First-principles data

crystal  space group  system  theory  remark  result
monoclinic ZrO2  P21/c  Cl on O's site next to Ga on Zr's site, charge -1, spin 1/2, on the O site with 3 Zr at a mean 2.09 Å, about C1 symmetry, nucleus: Cl with 1 Ga at 2.34 Å and 2 Zr at 2.51 to 2.54 Å, part of the defect, 2.51 Å from the atom with the most spin  r2SCAN on HSE06 geometries  this charge is never the stable one; the isotropic part lacks core polarization; in a test radical the isotropic part was over 25% off the all-electron value  isotropic ³⁵Cl hyperfine coupling a -0.57 MHz; axial ³⁵Cl hyperfine coupling b (A∥ = a + 2b) 0.44 MHz
bare Ta(110) substrate  -  ordered monolayer of the phosphonic acid C8H19O3P (R-PO(OH)2 → RPO3H* + ½ H2, R = octyl)  r2SCAN+rVV10 on rev-vdW-DF2 geometries  not checked against measurements; a small difference, which magnifies errors  reaction energy per added molecule (on going from 3.72 to 4.35 per nm², negative if favourable) -3.2 eV; reaction energy per added molecule (on going from 4.35 to 5.21 per nm², negative if favourable) -3.7 eV
otherwise clean InN(10-10)  -  reaction Ga(CH3)2* + H* → GaCH3* + CH4(g) (elimination from an adsorbed fragment; the group's CH3 leaves with the other site's H) at two bonded surface atoms (In-H and N-Ga(CH3)2), 1.61 nm² cell  rev-vdW-DF2//r2SCAN+rVV10  not checked against measurements; a carrier lies partly on the slab's underside; the surface rearranged as it relaxed  activation barrier 1.59 eV; reverse barrier (from the adsorbed products) 1.78 eV
w-aluminium nitride  -  substitutional Os impurity at the Al site, total magnetic moment 0 μB for q = +1 and 1 μB for q = 0  HSE06  such energies were too low in their lab check  vertical emission energy if radiative (electron capture at charge +1) 1.64 eV; vertical photoionization energy (electron release from charge 0) 3.20 eV; vertical emission energy if radiative (hole capture at charge 0) 2.40 eV; vertical photoionization energy (hole release from charge +1) 3.96 eV
reaction MeCpH* → (MeCp)* + H* on Hf/N-terminated HfN(100)  -  MeCpH: 1-methylcyclopentadiene  r2SCAN+rVV10//rev-vdW-DF2  not checked against measurements  reaction energy (each species adsorbed separately) -0.66 eV
α-cristobalite SiO₂(101) surface with 4.9 single silanol groups per nm²  -  band of the O-H stretch of hydrogen-bonded OH bonded to Hf and Si (one mode per cell) at the reacting site before the step O-HfCl3* + MeOH → O-HfCl2(OMe)* + HCl (earlier: HfCl4 binds at O-H and loses Cl as HCl), 1.6 nm² surface cell  rev-vdW-DF2  -  mean length of the stretching bonds 0.990 Å
reaction Pt(CH3)3(Cp)* → Pt(cyclo[CCHCHCHCH])(CH3)3* + H* on Si-terminated PtSi(011) (axes b < a < c) precovered with 5.7 I per nm²  -  supercell area of 1.58 nm²  harmonic transition-state theory on r2SCAN+rVV10//rev-vdW-DF2  the same calculation in rev-vdW-DF2 missed its lab check on clean surfaces' barriers; the surface itself rearranges; the layer rearranges into a higher form than its reference, and a lower one may exist; may be too fast, as any rise to the separated fragments isn't counted  log10 of the forward rate constant in s⁻¹ (200 °C) -8.0; log10 of the forward rate constant in s⁻¹ (300 °C) -4.6; log10 of the forward rate constant in s⁻¹ (400 °C) -2.2
InSb (F-43m) with Be on 1.56% of the In sites (2.3×10²⁰ cm⁻³)  -  periodic array of neutral dopants, at the undoped r2SCAN+rVV10 lattice  r²SCAN  not checked against measurements  mean linear lattice strain if the cell were freed -0.241 %; linear lattice strain per dopant density -10.69 Å³; calculated change in the band gap from the dopants' lattice strain alone 0.044 eV
Ge(C₂H₅NO₂)(OH)(H₂O)⁺ (aq)  -  trigonal pyramidal, singlet, ligand bound by 1 carboxyl O, protonated at amine N; ligand, in any protonation state: glycinate  ωB97M-V/SMD//B3LYP-D4 with 12 explicit outer waters  -  total intrinsic atomic orbital charge on the outer waters 0.23 e
antipolar orthorhombic Pbca ZrO₂ with a barium cation fraction of 6.25% and a compensating oxygen-vacancy concentration of 3.12% of O sites  -  in-plane cell vectors of the polar phase's (111) plane scaled by -2% biaxial strain, own orientation of lowest energy, one special quasi-random Zr₃₀Ba₂O₆₂ cell  r2SCAN+rVV10  -  mean Bader charge of Ba 1.54 e; mean Bader charge of Zr 2.67 e; mean Bader charge of O -1.34 e
gallium aluminum phosphide (GaAl₃P₄)  #215  substitutional Ta impurity at the Al site, alloy with an ordered atomic arrangement  HSE06  -  zero phonon line (hole capture at charge 0) 1.26 eV; relaxation energy (hole capture at charge 0) 0.14 eV; mean phonon energy (hole capture at charge 0) 44 meV; lower bound on the Huang Rhys factor (hole capture at charge 0) 3.2; classical barrier to nonradiative capture (hole capture at charge 0) 2.21 eV; emission peak if radiative (hole capture at charge 0) 1.12 eV
β-Si₃N₄(0001) (NH₂: 6.0 nm⁻², NH: 6.0 nm⁻²)  -  band of the rock of NH2 bonded to Si (3 modes per cell) at the reacting site before the step N-H* + Si(nPr)(OMe)3 → N-Si(nPr)(OMe)2* + MeOH, 1.5 nm² surface cell  r2SCAN+rVV10  such values missed their lab check in r2SCAN+rVV10  harmonic wavenumber (intensity-weighted mean) 875 cm-1; harmonic wavenumber with D in place of H 697 cm-1
nickel monoaluminide (NiAl)  #221  (110) cleavage through a layer of substitutional Al on Ni sites, 2.16 Al/nm², i.e. 1 Al per 4 primitive in-plane cells, neutral cell, separation between atomic layers 2.02 Å apart, mixed Ni + Al termination on each side  PBEsol on rescaled r2SCAN geometries  not checked against measurements  change in the rigid work of separation per Al atom (from the pure crystal's) -0.88 eV; peak traction (in rigid separation, estimated at r2SCAN's peak opening) 25.4 GPa; relative change in the peak traction (from the pure crystal's, estimated at r2SCAN's peak opening) -6.1 %
amorphous InGaZnO4 (cooled at 3 K/ps)  -  O atom (neighbours Ga at 1.89 Å (which has 5 O), In at 2.14 Å (6 O), In at 2.24 Å (4 O), In at 2.28 Å (6 O); 2.93 Å from the defect) at an O vacancy holding one H (charge 0; as H on metal; the missing O was bonded to 2 In and 1 Zn; nearest metals In at 1.9 Å, In at 2.1 Å, Zn at 2.1 Å, Ga at 3.3 Å and Zn at 3.4 Å)  LAK on r2SCAN geometries  not checked against measurements; a learned potential made the glass; it may ionize in a larger cell; this form is never the stable one in HSE06  isotropic ¹⁷O hyperfine coupling -61.0 MHz; principal ¹⁷O hyperfine value (smallest in size) -54.5 MHz; principal ¹⁷O hyperfine value (middle in size) -54.8 MHz; principal ¹⁷O hyperfine value (largest in size) -73.8 MHz
zinc-blende boron nitride  -  substitutional Mg impurity at the B site, charge 0, spin 1/2, about C3v symmetry, nucleus: N with 4 B at 1.56 Å, 4.85 Å from the atom with the most spin, mean of 3 alike  r2SCAN on HSE06 geometries  in a test radical the isotropic part was over 25% off the all-electron value  isotropic ¹⁴N hyperfine coupling a 1.20 MHz; axial ¹⁴N hyperfine coupling b (A∥ = a + 2b) 0.88 MHz
gaseous CuCp(CO)  -  name: carbonyl(cyclopentadienyl)copper  G0W0@ωB97X-D3(BJ)//ωB97X-D3(BJ)  not checked against measurements  binding energy of occupied level 1 (counted from the highest, with levels of like energy grouped) 8.0 eV; binding energy of occupied level 2 (counted from the highest, with levels of like energy grouped) 10.1 eV; binding energy of occupied level 3 (counted from the highest, with levels of like energy grouped) 10.6 eV; binding energy of occupied level 4 (counted from the highest, with levels of like energy grouped) 11.0 eV; binding energy of occupied level 5 (counted from the highest, with levels of like energy grouped) 12.9 eV; binding energy of occupied level 6 (counted from the highest, with levels of like energy grouped) 13.1 eV